{"formula": "Sc3CuS3Te2", "sg": "P-62m", "xc": "PBEsol", "heat of formation [eV/atom]": -1.0}
{"formula": "HgPbSTe", "sg": "R3m", "xc": "MACE-MPA-0 (machine-learned potential)", "remark": "doubtful: it relaxed to a cell whose proportions differ from the given one's by over 8%", "heat of formation [eV/atom]": -0.3}
{"formula": "cubic K2NbBiO6", "sg": "Fm-3m, No. 225", "xc": "SevenNet-l3i5 (machine-learned potential)", "heat of formation [eV/atom]": -1.8}
{"formula": "Ga2InAlP4", "sg": "P3m1", "case": "P3m1 order with 10% unlike pairs", "xc": "LDA", "remark": "doubtful: it includes the strain energy of another functional's geometry", "heat of formation [eV/atom]": -0.4}
{"formula": "orthorhombic Ba2BiTaO6", "sg": "Amm2, No. 38", "case": "started as Amm2", "xc": "MACE-MPA-0+D3(BJ) (machine-learned potential)", "heat of formation [eV/atom]": -2.7}
{"formula": "BiSbTe3", "case": "nanosheet", "xc": "LDA", "heat of formation [eV/atom]": -0.1}
{"formula": "tetragonal Pd2Si", "sg": "I4/mmm, No. 139", "xc": "r2SCAN", "heat of formation [eV/atom]": -0.6, "measured": "Pd2Si (P-62m): formation enthalpy -240 kJ/mol (298 K)"}
{"formula": "tetragonal Ni2SeO6", "sg": "P42/mnm, No. 136", "xc": "PBE+U", "heat of formation [eV/atom]": -0.9}
{"formula": "Sn2HfTiO6", "sg": "Pmm2", "xc": "PBE", "heat of formation [eV/atom]": -2.4}
{"formula": "monoclinic ordered Hf0.5Ti0.5Si", "sg": "P21/m, No. 11", "xc": "PBE+SOC", "remark": "doubtful: it includes the strain energy of another functional's geometry", "heat of formation [eV/atom]": -0.8}
{"formula": "hexagonal Hf6BiSb", "sg": "P-6m2, No. 187", "xc": "SevenNet-l3i5 (machine-learned potential)", "heat of formation [eV/atom]": -0.1}
{"formula": "monoclinic Li2CO3", "sg": "C2/m, No. 12", "xc": "PBEsol", "heat of formation [eV/atom]": -1.9, "measured": "Li2CO3 (C2/c): formation enthalpy -1215.9 kJ/mol (298 K)"}